{"formula": "orthorhombic Hf3TaNi2", "sg": "Fmm2", "xc": "r²SCAN", "phonon-limited resistivity at 300 K [μΩ cm]": 76.2}
{"formula": "hexagonal YRh2Ga3", "sg": "P6/mmm", "xc": "GGA-PBEsol", "phonon-limited resistivity at 300 K [μΩ cm]": 34.7}
{"formula": "orthorhombic LiCu3", "sg": "Pmm2", "case": "lattice fixed to that of PdCu3", "xc": "r²SCAN", "phonon-limited resistivity at 300 K [μΩ cm]": 5.6}
{"formula": "hexagonal MoRh", "sg": "P-6m2", "xc": "GGA-PBEsol", "phonon-limited resistivity at 300 K [μΩ cm]": 12.4}
{"formula": "cubic PdNiIn2", "sg": "Fm-3m", "xc": "r²SCAN", "phonon-limited resistivity at 300 K [μΩ cm]": 10.9}
{"formula": "rhombohedral BaMg2Cu", "sg": "R3m", "xc": "r²SCAN", "phonon-limited resistivity at 300 K [μΩ cm]": 30.1}
{"formula": "tetragonal AuAg2Sn", "sg": "P4/mmm", "xc": "GGA-PBEsol", "phonon-limited resistivity at 300 K [μΩ cm]": 8.5}
{"formula": "tetragonal RuCuZn2", "sg": "P4/mmm", "xc": "r²SCAN", "phonon-limited resistivity at 300 K [μΩ cm]": 8.3}